Computed values

Q: What does r2SCAN+rVV10 with HSE06 band edges give for the Ir(001)/CaSnO3(001) interface?
A: The n-type Schottky barrier is 0.940 eV.

Q: What does r2SCAN+rVV10 with HSE06 band edges give for P63/mmc Cr2AlC(0001)/I-42d CuAlTe2(110) (remark: this method failed a lab check: a barrier's change between two metals on one substrate)?
A: The n-type Schottky barrier is 0.962 eV and the p-type Schottky barrier is 1.15 eV.

Q: What does r2SCAN+rVV10 with HSE06 band edges give for P4/mmm FePd(100)/Fm-3m SrO(100), lattice match 2 (remark: this method failed a lab check: a barrier's change between two metals on one substrate)?
A: The n-type Schottky barrier is 1.85 eV and the p-type Schottky barrier is 2.93 eV.

Task: estimate the r2SCAN+rVV10 with HSE06 band edges result for C2/c Pd5B2(100)/P63mc ZnO(11-20) (remark: this method failed a lab check: a barrier's change between two metals on one substrate).
Answer: n-type Schottky barrier 0.381 eV and p-type Schottky barrier 2.14 eV

Q: What does r2SCAN+rVV10 with HSE06 band edges give for GaSe monolayer contacted by Cu(100) (remark: this method failed a lab check: a barrier's change between two contacts, against spectra)?
A: The n-type Schottky barrier is 0.708 eV and the p-type Schottky barrier is 2.28 eV.

Task: estimate the r2SCAN+rVV10 with HSE06 band edges result for P6/mmm LaCu2(10-11)/P213 FeSi(100) (remark: this method failed a lab check: a barrier's change between two metals on one substrate).
Answer: n-type Schottky barrier 0.797 eV and p-type Schottky barrier 0.658 eV

Q: What does r2SCAN with HSE06 band edges give for Si(110) contacted by Ca5Si3?
A: The n-type Schottky barrier is 0.598 eV and the p-type Schottky barrier is 0.521 eV.

Task: estimate the r2SCAN+rVV10 with HSE06 band edges result for Fm-3m Ir2P(100)/Fm-3m CaS(100) (remark: this method failed a lab check: a barrier's change between two metals on one substrate).
Answer: n-type Schottky barrier 0.958 eV and p-type Schottky barrier 2.44 eV

Task: estimate the r2SCAN+rVV10 with HSE06 band edges result for Mo(110) on ZrO2(210) (polar orthorhombic hafnia structure).
Answer: n-type Schottky barrier 1.80 eV

Task: estimate the r2SCAN+rVV10 with HSE06 band edges result for Fm-3m Ir2P(100)/Fm-3m MgO(100), lattice match 2 (remark: this method failed a lab check: a barrier's change between two metals on one substrate).
Answer: n-type Schottky barrier 3.02 eV and p-type Schottky barrier 3.67 eV

Q: What does r2SCAN+rVV10 with HSE06 band edges give for Fm-3m TiN(100) on R-3m Cs2O(0001) (remark: this method failed a lab check: a barrier's change between two metals on one substrate)?
A: The n-type Schottky barrier is 1.66 eV and the p-type Schottky barrier is 0.609 eV.

Task: estimate the r2SCAN+rVV10 with HSE06 band edges result for the Mo(110)/tetragonal zirconia-type HfO2(001) interface.
Answer: n-type Schottky barrier 2.04 eV

Task: estimate the r2SCAN with HSE06 band edges result for GaAs(110) contacted by Ru (remark: this method failed a lab check: a barrier's change between two contacts on one III–V crystal; this method failed a lab check: a barrier's change between two nitrides or other such compounds on Si or Ge).
Answer: n-type Schottky barrier 0.336 eV and p-type Schottky barrier 0.890 eV
In experiments on Ru on GaAs, the Schottky barrier for electrons is 1.09 eV (n-type).

Q: What does r2SCAN+rVV10 with HSE06 band edges give for Fm-3m Pt(100)/Fm-3m SrO(100) (remark: this method failed a lab check: a barrier's change between two metals on one substrate)?
A: The n-type Schottky barrier is 2.73 eV and the p-type Schottky barrier is 2.05 eV.

Task: estimate the r2SCAN with HSE06 band edges result for GaP(001) contacted by CaSi (remark: this method failed a lab check: a barrier's change between two contacts on one III–V crystal; this method failed a lab check: a barrier's change between two nitrides or other such compounds on Si or Ge).
Answer: n-type Schottky barrier 0.830 eV and p-type Schottky barrier 1.40 eV

Q: What does r2SCAN+rVV10 with HSE06 band edges give for P21/m MoTe2(001)/P63mc CdS(10-10) (remark: this method failed a lab check: a barrier's change between two metals on one substrate)?
A: The n-type Schottky barrier is 0.492 eV and the p-type Schottky barrier is 1.70 eV.
In experiments on the interface of MoTe2 with CdS, the valence band offset is 0.9 eV (MoTe2's edge is the higher, CdS(0001) film on MoTe2(0001), photoemission).